CH2C(CH2)N(ads) on (Ni,Si)-terminated NiSi(111) (Si precoverage = 13.0 atoms/nm²), surface cell area 1.16 nm²
functional: rev-vdW-DF2
remark: this method missed its lab check on clean surfaces; the surface itself rearranges
ΔE_ads relative to the clean surface (positive = weaker adsorption): 0.35 eV

InGaZnO4 (amorphous), O atom (bonded to 2 In, 1 Ga and 1 Zn; to 3 In, 1 Ga and 1 Zn without the defect; 2.87 Å from the defect) at an O vacancy (charge 0; the missing O was bonded to 3 In and 1 Ga; nearest metals In at 1.8 Å, In at 2.0 Å, In at 2.2 Å, Ga at 2.4 Å and Ga at 3.3 Å)
functional: HSE06 on r²SCAN geometries
remark: such values missed their lab check; a learned potential made the glass
¹⁷O C_Q: 1.21 MHz

α-Al2O3 (R-3c, No. 167), H_i–Y_Al center, charge +1, C1 symmetry, local vibrational mode: the 2nd highest of 3, a bend or wag of H across its bond to O
functional: r2SCAN
mode kinetic energy fraction on the defect H: 0.94
vibration angle of the defect's H atom with respect to the c-axis: 53 deg

the product complex of the gas-phase abstraction WOF4 + H → WOF3 + HF, doublet
functional: r²SCAN-D4//ωB97X-D3(BJ)
remark: not checked against measurements; strong spin-orbit coupling is left out
ΔH(298 K) relative to separated reactants: -41.0 kJ mol⁻¹

interstitial H near the interface of SiO2 with GaN of either polarity, 2.4 Å into amorphous SiO2 from interface 2, N face (000-1) of GaN against SiO2, bonded to 1 O at charge +1 and to 1 Ga at charge -1
functional: HSE06
remark: one site in one model; its depth differs with its charge; this method missed its lab check
Et − Ev (+1/-1), GaN: 3.17 eV
thermodynamic transition level (+1/-1), energy below the conduction band edge of GaN: 0.04 eV
Fermi level above the amorphous SiO2 VBM at which charge states +1 and -1 have equal formation energy: 4.21 eV
trap level (+1/-1) below EC of a-SiO2: 3.26 eV

gaseous AlH3⁺, doublet, cation of: aluminium trihydride
functional: ωB97X-D3(BJ)
harmonic vibrational frequency of mode 1 of 6 (ascending order): 395 cm-1
harmonic vibrational frequency of mode 2 of 6 (ascending order): 506 cm-1
harmonic vibrational frequency of mode 3 of 6 (ascending order): 751 cm-1
harmonic vibrational frequency of mode 4 of 6 (ascending order): 1271 cm-1
harmonic vibrational frequency of mode 5 of 6 (ascending order): 1650 cm-1
harmonic vibrational frequency of mode 6 of 6 (ascending order): 2125 cm-1

CaNi2Ge2 (calcium nickel germanide) (I4/mmm, No. 139)
functional: PBEsol
lattice parameter along the a axis: 4.028 angstrom
c-axis lattice parameter: 9.9086 angstrom

amorphous SiO2 with 4.1 OH per nm², reaction O-Si(nPr)(OMe)2* + H2O → O-Si(nPr)(OH)(OMe)* + MeOH (co-reactant's ligand exchange; following O-H* + Si(nPr)(OMe)3 → O-Si(nPr)(OMe)2* + MeOH; the grafted Si is bonded to one O of the surface), 1.45 nm² cell
functional: RPBE//r²SCAN+rVV10
remark: not checked against measurements; one patch of a glass that a learned potential made
E_ads of the unreacted molecule (negative = bound): 0.06 eV
overall reaction energy, from separated reactants to separated products: 0.08 eV
energy change from the separated reactants to the separated products, at the energetically preferred site found: 0.17 eV
product-complex energy relative to the separated reactants (products adsorbed, not yet desorbed): 0.16 eV
product desorption energy: -0.09 eV

bare monoclinic WO3(001) substrate, ordered monolayer of the phosphonic acid C6H7O3P (R-PO(OH)2 → RPO3H* + H*, R = phenyl, H* on a surface anion), coverage 1.84 molecules nm⁻², 1 per surface cell
functional: rev-vdW-DF2
remark: this kind of calculation missed its lab check; protons moved, so the layer isn't quite the equation's product
monolayer thickness (top atom of the uncoated surface to top atom of the molecules, excluding H): 3.4 angstrom

an isolated pair of neutral Sn and Os atoms, lowest electronic state found, relative to the separate atoms
functional: scalar-relativistic ωB97M-V
remark: not checked against measurements; lacks spin-orbit coupling, which matters here
pair interaction energy at an interatomic distance of 1.8 Å: 7.011 eV
pair interaction energy at an interatomic distance of 2 Å: 0.428 eV
pair interaction energy at an interatomic distance of 2.2 Å: -2.009 eV

one adsorbed rhodium atom on a dimerized Si(100)-(2×1) surface whose dimer atoms each carry a single chlorine atom
functional: HSE06+D3(BJ)//r²SCAN+rVV10
remark: the same calculation in r2SCAN+rVV10 missed its lab check on metal adatoms; the adatom is metastable, as it's lower once it enters or rearranges the surface; it lies within the top layers, so is no ordinary adatom
E_ads (vs. isolated atom, negative = bound): -4.323 eV

gaseous c-C6H12, name: cyclohexane
functional: binary-encounter-Bethe (BEB) theory on Hartree-Fock orbitals with an ωB97M-V threshold
remark: not checked against measurements
ionization rate constant Kiz for Maxwellian electrons at Te = 2 eV: 2.5e-16 m³/s
ionization rate constant Kiz for Maxwellian electrons at Te = 3 eV: 2.4e-15 m³/s
ionization rate constant Kiz for Maxwellian electrons at Te = 5 eV: 1.8e-14 m³/s
ionization rate constant Kiz for Maxwellian electrons at Te = 10 eV: 1e-13 m³/s

TiN(100) (clean surface), reaction [C2H5O]* + Ru(EtCp)2 → EtCp* + [C2H5O]Ru(EtCp) (Ru(EtCp)2 = bis(ethylcyclopentadienyl)ruthenium) at a full inhibitor layer of ethanol (bound by EtOH → C2H5O* + ½ H2; 6.7 per nm²), 10 Pa gas pressure, 1.78 nm² cell
functional: transition-state theory on rev-vdW-DF2//r²SCAN+rVV10
remark: not checked against measurements; from a constrained structure, not a true saddle; the final products' energy is unknown; with estimated vibrations
log10 of the net rate per site in s⁻¹ at 150 °C, for this reaction in the absence of competing ones: -100.1
log10 of the net rate per site in s⁻¹ at 250 °C, for this reaction in the absence of competing ones: -81.2
log10 of the net rate per site in s⁻¹ at 350 °C, for this reaction in the absence of competing ones: -68.3

amorphous phase of In-Ga-Zn-O with 1:4:1 cation stoichiometry, Ga atom (bonded to 4 O; 3.71 Å from the defect) at interstitial H (charge -1; as a hydroxyl; nearest metals Ga at 2.6 Å, In at 2.7 Å, In at 2.8 Å, In at 2.9 Å and Zn at 2.9 Å)
functional: LAK on r²SCAN geometries
remark: such values missed their lab check; a learned potential made the glass; metals trap two of the electrons, and in HSE06 such forms are almost never as stable as charge +1; includes a lasting rearrangement of the glass
⁷¹Ga NMR quadrupolar coupling parameter C_Q: -17.7 MHz

gaseous MoCp(OH), name: (cyclopentadienyl)(hydroxo)molybdenum
functional: CCSD(T)//ωB97X-D3(BJ)
remark: not checked against measurements; spin-contaminated
vertical electron affinity: 0.41 eV

aqueous-phase [Al(H2NSO3)(H2O)5]2+, octahedral, singlet, ligand bound by 1 sulfuryl O; ligand, in any protonation state: sulfamate
functional: ωB97M-V/SMD//B3LYP-D4 with no outer waters
Wiberg bond order from Al to the ligand's sulfuryl O: 0.44
lowest Wiberg index between aluminum and an aqua ligand: 0.36
WBI_max(Al–OH₂): 0.38